Crystal & Symmetry & System & Functional & Remark & Result & lab value \\
\hline
NiPt(11$\bar{2}$0) surface & P$\bar{6}$m2 & 8.0 Å thick & DFT (PBEsol) & - & density of states within about 0.2 eV of the Fermi level 1.559 states/eV per atom; spin polarisation near the Fermi level -58.76 %; largest spin moment on one atom 0.867 μB & - \\
ScCu$_{2}$InO$_{4}$ & C2/m & H$_{O}$ defect (site 1 of 2), -0.75% biaxial strain in the (001) plane (indexed on the ordered cell), 1 in 16 & DFT (PBEsol) & - & lattice constant a 11.47 Å; lattice constant b 3.229 Å; lattice constant c 5.754 Å; mean distance from the doped site to its nearest neighbour 1.530 Å; change in volume per atom 0.842 % & - \\
RbInS$_{2}$(110) surface & I$\bar{4}$2d & 5.2 Å thick & HSE06@PBE & - & calculated smallest direct gap 3.655 eV & - \\
NbWS$_{4}$ & Pmma & atomically thin sheet, 1-layer-thick film & rev-vdW-DF2 & - & density of states within about 0.2 eV of the Fermi level 0.467 states/eV per atom & - \\
HgP$_{4}$(010) surface & P2$_{1}$/c & 10.4 Å thick & HSE06@PBE & - & electron affinity 4.17 eV & - \\
BeSiP$_{2}$ & R3m & B$_{Si}$ defect, x_B = 25% & DFT (PBEsol) & - & lattice constant a 3.517 Å; lattice constant c 17.57 Å; mean distance from the doped site to its 4 nearest neighbours 2.046 Å; change in volume per atom -5.163 % & - \\
GeSSe & - & P$_{S}$ defect in a sheet, 1-in-12 replacement & DFT (PBE) & doubtful: it includes the strain energy of another functional's geometry & substitution energy 1.37 eV & - \\
TiGeO4 & I41/a & - & DFT (PBEsol) & - & calculated band gap 2.68 eV & - \\
Pb4Te3S & Pm-3m & - & DFT-LDA & doubtful: the cell and its end members may not have kept one structure & energy of mixing from PbS and PbTe in the Fm-3m structure 62.14 meV/atom & - \\
WTiSi2 & P-6m2 & Mo substituting for W, 1 in 9 & PET-OMat-S (machine-learned potential) & - & substitution energy -0.42 eV & - \\
anti-NiAs-type NbN & - & - & DFT (PBEsol) & doubtful: it includes the strain energy of another functional's geometry & energy of formation -1.34 eV per atom & NbN (phase not stated): formation enthalpy = -236.4 kJ/mol, or -1.225 eV/atom (298.15 K) \\
rhombohedral GeTe & - & Sb$_{Ge}$ defect, x_Sb = 12.5% & DFT (PBE) & - & lattice constant a 4.249 Å; lattice constant c 10.95 Å; mean distance from the doped site to its 3 nearest neighbours 3.058 Å; change in volume per atom 1.351 % & - \\